Simulation summary

crystal	symmetry	system	functional	result
Ra$_{3}$BaPt$_{2}$	#160	-	PBEsol	ω$_{log}$ 5.5 meV; product λ⟨ω²⟩ of EPC constant and mean square phonon frequency 7 meV²
ZnInGaSe$_{4}$	#82	-	r²SCAN	cell volume per atom 25.7 Å³ per atom
InGaHfS$_{5}$	#160	-	r²SCAN+rVV10	calculated density 4.87 g/cm^3; atomization energy per atom 4.62 eV/atom
Sr$_{2}$GaSbO$_{6}$	#87	-	DD-r²SCANH with spin-orbit coupling	excess of the smallest direct bandgap over the fundamental bandgap at the DD-r2SCANH level 0.00 eV
Li$_{8}$ZrO$_{6}$	#148	-	DD-r²SCANH with spin-orbit coupling	calculated VBM–CBM gap 8.38 eV
LiSrHS	P4/nmm	-	r²SCAN	calculated density 3.07 g/cm^3; energy relative to the most stable decomposition products 29 meV/atom; atomization energy per atom 3.60 eV/atom
NaTi2N3	Imm2	-	PBEsol	net magnetic moment μ 0.00 Bohr magnetons per atom
K$_{2}$SnCl$_{2}$F$_{4}$	#139	-	r²SCAN	formation energy -2.58 eV/atom
SrZrV2O8	C2/m	-	r²SCAN+rVV10	net magnetic moment μ 0.00 Bohr magnetons per atom
K$_{5}$Na$_{5}$Ga$_{2}$O$_{8}$	#4	-	r²SCAN	calculated density 3.00 g/cm^3; energy relative to the most stable decomposition products 17 meV/atom; atomization energy per atom 3.57 eV/atom
AcS$_{3}$	#176	ISPIN = 1	r²SCAN	cell volume per atom 39.8 Å³ per atom
RbAu	P-4m2	-	r²SCAN	formation energy -0.28 eV/atom
ScIrAl$_{2}$	#225	-	PBE	net magnetic moment μ 0.00 Bohr magnetons per atom
Ti2SnC	P-6m2	-	r²SCAN	formation energy -0.77 eV/atom
iron tetraphosphide	#20	-	r²SCAN, averaged at 300 K	mean hole effective mass m$_{h}$* 0.962 m0
MgTiO(PO4)F	P212121	-	PBEsol	static ε$_{r}$ 18.6
LuSCl	#60	temperature: 300	Boltzmann equation in r²SCAN+rVV10	r2SCAN BTE lattice thermal conductivity at 300 K, averaged over x, y and z 4.71 W/(m·K); lowest directional κ$_{L}$ at 300 K (r2SCAN, phonon BTE) 0.36 W/(m·K); lattice thermal conductivity anisotropy κ$_{max}$/κ$_{min}$ at 300 K (dispersion-corrected r2SCAN) 19.1; mean fractional phonon linewidth ⟨Γ/ω⟩ at T = 300 K from vdW-corrected r²SCAN 2.0 %; Wigner coherence term as a fraction of the total lattice thermal conductivity at 300 K (r2SCAN, Boltzmann transport) 8 %
Ti2B2C	P63/mmc	-	r²SCAN	calculated VBM–CBM gap 0.00 eV
CaMg2OsH8	P-3m1	-	r²SCAN	formation energy -0.47 eV/atom
MgCuGa	#62	-	r²SCAN+rVV10	formation energy -0.18 eV/atom
LaBiOS$_{2}$	#129	-	r²SCAN+rVV10	cell volume per atom 22.7 Å³ per atom
CsZn2AsTe	I4mm	-	r²SCAN	net magnetic moment μ 0.00 Bohr magnetons per atom
antimony sulphoiodide	#12	-	r²SCAN	effective electron mass m$_{n}$* in the direction of lowest mass 0.33 m0; maximum directional electron effective mass 5.38 m0; conduction-band density of states effective mass 1.13 m0; interband spacing to the next-higher band at the electron band edge 0.39 eV; closest approach in energy of the next band to the lowest conduction band in the vicinity of the CBM 0.22 eV; lowest hole effective mass in any crystal direction 0.92 m0
U$_{2}$WRuB$_{8}$	#38	ISPIN = 1	r²SCAN	calculated density 11.49 g/cm^3; atomization energy per atom 6.75 eV/atom; total DOS at the Fermi energy 0.736 per eV per atom
LiAuAs$_{2}$I$_{8}$	#5	start: r²SCAN	GW (G0W0 from r²SCAN)	calculated VBM–CBM gap 2.70 eV
TlBO$_{3}$	#167	-	r²SCAN	net magnetic moment μ 0.00 Bohr magnetons per atom
TiNbC$_{2}$	#194	-	isotropic Eliashberg theory in PBEsol	T$_{c}$ (isotropic Migdal–Eliashberg) 20.0 K
Na2ZnS2	Ibam	-	r²SCAN	net magnetic moment μ 0.00 Bohr magnetons per atom
Ac4O5Te	P-3m1	-	a calculation of effective masses (r²SCAN on HSE06's structure, without spin-orbit coupling)	averaged hole mass from the r2SCAN meta-GGA 0.98 m0; conduction-band density of states effective mass 0.49 m0; effective electron mass m$_{n}$* in the direction of lowest mass 0.45 m0; maximum directional electron effective mass 0.72 m0; interband spacing to the next-higher band at the electron band edge 1.49 eV; valence-band DOS effective mass 2.41 m0
NaIn$_{2}$Sn	#123	-	r²SCAN	formation energy -0.13 eV/atom
CsLuSn$_{2}$O$_{6}$	#193	-	HSE06	calculated VBM–CBM gap 4.40 eV
TlAcSe$_{2}$	#166	-	r²SCAN, of the electrons alone	refractive index n 2.538; n$_{max}$ − n$_{min}$ 0.003